Formula	Symmetry	Case	Theory	Remark	Result
gas-phase dissociative ionization e⁻ + AlMe(nPr) → Al(nPr)⁺ + CH3 + 2 e⁻	-	-	CCSD(T)//ωB97X-D3(BJ)	not checked against measurements	thermodynamic threshold energy at 0 K 9.31 eV
gas-phase dissociation SiH3Ph → SiH2Ph + H	-	-	r2SCAN-D4//ωB97X-D3(BJ)	not checked against measurements	bond strength (BDE, 0 K) 3.61 eV
4H-SiC	P6<sub>3</sub>mc, hexagonal	Ag<sub>C</sub> center, 4H polytype, hexagonal (h) C site, charge +3, no free-carrier scattering, 1e20 defects/cm³	HSE06 (partly with r2SCAN force constants) + T-matrix and Boltzmann transport	the same calculation in r2SCAN missed its lab check on dopants that give free carriers; the defect's scattering is probably a little low; from a small supercell, whose images affect the defect strongly	κ<sub>L</sub> (⊥ c, 300 K) 154 W/mK; lattice thermal conductivity along the c axis at 300 K 144 W/mK
polar Pca2₁ Hf<sub>0.75</sub>Zr<sub>0.25</sub>O<sub>2</sub> containing Ba on 3.12% of cation sites together with compensating O-site vacancies on 1.56% of O sites	-	stress-free, one quasi-random Hf23Zr8BaO63 cell, single domain, axis 1 the long one and 3 along the polarization as counted from fluorite	r2SCAN+rVV10	-	e33 (clamped-ion) 0.59 C/m2; e33^int -2.08 C/m2; unrelaxed-ion elastic constant C33 430 GPa
scission of surface-bound CH<sub>3</sub>NCH<sub>2</sub> into surface-bound CH<sub>3</sub>N and CH<sub>2</sub> on the Ni/Si termination of NiSi(111)	-	-	RPBE//rev-vdW-DF2	-	transition-state energy relative to the adsorbed reactant 1.16 eV; energy of the activated complex relative to the reactant in the gas phase -0.32 eV
monoclinic ZrO<sub>2</sub>	-	(H<sub>i</sub> + O<sub>i</sub>) complex, charge 0, spin 1/2, about C1 symmetry, nucleus: Zr with 8 O at 2.10 to 2.40 Å, 2.21 Å from the atom with the most spin	PBEsol on HSE06 geometries	this charge is never the stable one; the isotropic part lacks core polarization	axial hyperfine parameter b of ⁹¹Zr (defined by A∥ = a + 2b) 0.44 MHz
isolated neutral Be–Ru atom pair	-	lowest electronic state found, relative to the separate atoms	scalar-relativistic CCSD(T)	not checked against measurements	E<sub>int</sub> at R = 0.9 Å 46.78 eV; E<sub>int</sub> at R = 1 Å 28.28 eV; E<sub>int</sub> at R = 1.1 Å 17.36 eV; E<sub>int</sub> at R = 1.2 Å 10.43 eV; E<sub>int</sub> at R = 1.3 Å 5.780 eV; E<sub>int</sub> at R = 1.4 Å 2.630 eV
scission of surface-bound Al(CH<sub>3</sub>)<sub>2</sub>F into surface-bound Al(CH<sub>3</sub>)F and CH<sub>3</sub> on the Al/Rh termination of RhAl(110)	-	-	optB88-vdW//rev-vdW-DF2	this method puts whole depositions too far uphill	reaction energy at infinite separation of the adsorbed species -0.09 eV
amorphous In-Ga mixed oxide with a molar In-to-Ga ratio of 1:1	-	O atom (bonded to 2 In and 2 Ga at 1.92 to 2.28 Å), defect-free, quenched sample 1	r2SCAN with semicore states	such values missed their lab check; a learned potential made the glass	¹⁷O QCC (C_Q) -2.63 MHz
a regular B-N bond near the interface of h-BN on monolayer MoS2	-	1.8 Å into the h-BN from interface 1, total charge 0, reaction: among the atoms of B-N + H2, a step that breaks H-H and forms B-H and N-H	HISS	one path at one site in one model; an end point may not be fully relaxed; may include a change elsewhere in the stack; not checked against measurements	energy of reaction (final minus initial state) 1.24 eV
the gas-phase ion-pair formation e⁻ + TaH4 → TaH3⁺ + H⁻ + e⁻	-	-	CCSD(T)//ωB97X-D3(BJ)	not checked against measurements	thermodynamic threshold energy at 0 K 10.04 eV
gaseous GaC4H12NO in the saturated vapor over solid Ga2(C2H6NO)2(Me)4 (C2H6NO has SMILES CN(C)[O-])	-	molecular crystal, space group P21/c, 2 formula units per primitive cell	r2SCAN-D4//rev-vdW-DF2	the same calculation in rev-vdW-DF2 missed its lab check on differences between like compounds; melting and decomposition are ignored; this method overstates metal-organics' vapor pressures, on average over tenfold	gas-phase mole fraction at the 1 Torr saturation temperature 1.6e-05